{"compound": "K2ZnBr4", "space_group": "P21/m", "method": "GGA-PBE", "net magnetic moment μ [Bohr magnetons per atom]": 0.0}
{"compound": "CaMg2N2", "space_group": "P-3m1", "method": "r2SCAN+rVV10", "net magnetic moment μ [Bohr magnetons per atom]": 0.0}
{"compound": "LaBiO2I2", "space_group": "P4mm", "method": "r2SCAN+rVV10", "net magnetic moment μ [Bohr magnetons per atom]": 0.0}
{"compound": "ThAu2", "space_group": "P6/mmm", "method": "r2SCAN+rVV10", "net magnetic moment μ [Bohr magnetons per atom]": 0.0}
{"compound": "Ag3Bi2O6Cl", "space_group": "P-31m", "method": "r2SCAN+rVV10", "net magnetic moment μ [Bohr magnetons per atom]": 0.0}
{"compound": "CaNi", "space_group": "Cmcm", "method": "r²SCAN", "net magnetic moment μ [Bohr magnetons per atom]": 0.0}
{"compound": "RaSrSn", "space_group": "Pnma", "method": "r²SCAN", "net magnetic moment μ [Bohr magnetons per atom]": 0.0}
{"compound": "CoSbF6", "space_group": "P2", "method": "r2SCAN+U", "net magnetic moment μ [Bohr magnetons per atom]": 0.0}
{"compound": "A15 V3Au", "space_group": "Pm-3n", "method": "GGA-PBEsol", "remark": "the magnetic order is undecided", "net magnetic moment μ [Bohr magnetons per atom]": 0.1}
{"compound": "ThHg2", "space_group": "P63/mmc", "method": "r²SCAN", "net magnetic moment μ [Bohr magnetons per atom]": 0.0}
{"compound": "AgInP2Se6", "space_group": "P-31c", "method": "r2SCAN+rVV10", "net magnetic moment μ [Bohr magnetons per atom]": 0.0}
{"compound": "Mn3Ni4Be2Bi", "space_group": "P4/nmm", "method": "r2SCAN+rVV10", "net magnetic moment μ [Bohr magnetons per atom]": 0.0}